{"formula": "monoclinic hafnium oxide", "case": "defect pair of a Sr substitutional on Hf and an O vacancy, charge -1, spin 1/2, on the O site with 3 Hf at a mean 2.08 Å, about C1 symmetry, nucleus: Hf with 6 O at 2.05 to 2.18 Å, with the most spin", "xc": "HSE06", "remark": "hardly checked against measurements for such a metal; the orbital term is left out, and may be large; the isotropic part lacks core polarization", "isotropic hyperfine coupling constant of ¹⁷⁷Hf [MHz]": 225, "dipolar ¹⁷⁷Hf hyperfine coupling constant T (A∥ = a_iso + 2T) [MHz]": 14.3}